DFT results

Crystal, Case, Functional, Remark, Result
cubic diamond (C), "beryllium–beryllium defect pair (Be_C–Be_C), charge 0, spin 1, about C3v symmetry, nucleus: C with 4 C at 1.52 to 1.55 Å, 1.52 Å from the atom with the most spin, mean of 6 alike", r²SCAN on HSE06 geometries, in a test radical the isotropic part was over 25% off the all-electron value, isotropic ¹³C hyperfine coupling a -1.80 MHz; axial ¹³C hyperfine coupling b (A∥ = a + 2b) 1.61 MHz
4H-SiC, "nitrogen–chlorine defect pair (N_i–Cl_C), 4H polytype, charge -1, spin 1/2, on the hexagonal site of C, about Cs symmetry, nucleus: C with 4 Si at 1.85 to 1.89 Å, 4.27 Å from the atom with the most spin, mean of 2 alike", DFT-HSE06, -, isotropic ¹³C hyperfine coupling a 14.1 MHz; axial ¹³C hyperfine coupling b (A∥ = a + 2b) 0.83 MHz; net spin on the atom (in its Voronoi cell) 0.010 electrons; net s spin on the atom (in its PAW sphere) 0.002 electrons; net p spin on the atom (in its PAW sphere) 0.004 electrons